DFT (LDA) run on NaAg2SbS4 (space group I-42m), (100) surface, 15.2 Å film finished: surface energy per unit area = 0.43 J m-2
DFT (LDA) run on cesium tellurium chloride (space group Fm3̄m), (111) surface plane, thickness t = 11.6 Å finished: surface energy per unit area = 0.12 J m-2
PET-OMAD-S (machine-learned potential) run on ordered PbS₀.₆Se₀.₄ (space group R3̄m), (112̄0) surface plane, thickness t = 4.2 Å finished: surface energy per unit area = 0.26 J m-2
PET-OMat-S (machine-learned potential) run on Cs2TiBrICl4 (space group I4mm), (100) surface, 7.4 Å film finished: surface energy per unit area = 0.05 J m-2
DFT-PBEsol run on PbSi3CGe3 (space group Cm), (010) surface, 7.7 Å film finished: surface energy per unit area = 0.83 J m-2
PET-MAD-S 1.6 (machine-learned potential) run on PdAu (space group R-3m), (11-20) surface, 7.2 Å film finished: surface energy per unit area = 1.44 J m-2
DFT-PBE run on B2 nickel monoaluminide, (110) surface plane, thickness t = 8.2 Å finished: surface energy per unit area = 1.57 J m-2
DFT (LDA) run on rock-salt NaCl (space group Fm-3m), (110) surface, 7.9 Å film (remark: doubtful: it includes the strain energy of another functional's geometry) finished: surface energy per unit area = 0.43 J m-2; vs experiment: NaCl (Fm-3m): surface energy 0.3 J/m² (experimental)